Calculated properties

## the gas-phase reaction AlMe(OH)2 → Al(OH)2 + Me
a collision-limit estimate on CCSD(T)//PBE0-D3(BJ) results
remark: not checked against measurements
log10 k_∞ (s⁻¹), upper bound, 200 °C: -21.1
log10 k_∞ (s⁻¹), upper bound, 300 °C: -14.3
log10 k_∞ (s⁻¹), upper bound, 400 °C: -9.6

## gas-phase reaction YCp3 → YCp2 + Cp
a collision-limit estimate on r²SCAN-D4//PBE0-D3(BJ) results
remark: not checked against measurements
log10 k_∞ (s⁻¹), upper bound, 200 °C: -20.7
log10 k_∞ (s⁻¹), upper bound, 300 °C: -13.4
log10 k_∞ (s⁻¹), upper bound, 400 °C: -8.2

## gas-phase reaction ScCp2(NH2) → ScCp2 + NH2
a collision-limit estimate on PBE0-D3(BJ) results
remark: not checked against measurements
log10 k_∞ (s⁻¹), upper bound, 200 °C: -22.6
log10 k_∞ (s⁻¹), upper bound, 300 °C: -15.5
log10 k_∞ (s⁻¹), upper bound, 400 °C: -10.5

## gas-phase reaction SnCl3(SMe) → SnCl3 + SMe
a collision-limit estimate on ωB97M(2)//PBE0-D3(BJ) results
remark: not checked against measurements
log10 k_∞ (s⁻¹), upper bound, 200 °C: -11.7
log10 k_∞ (s⁻¹), upper bound, 300 °C: -6.4
log10 k_∞ (s⁻¹), upper bound, 400 °C: -2.7